Computed values

With HSE06, we obtain for Ge₅Mg₉ (space group R3̄) a calculated smallest direct gap of 0.70 eV and a calculated band gap including spin-orbit coupling of 0.35 eV.
With r2SCAN, we obtain for Ce3Ga (space group Pm-3m) a DOS at the Fermi level of 1.59 per eV per atom.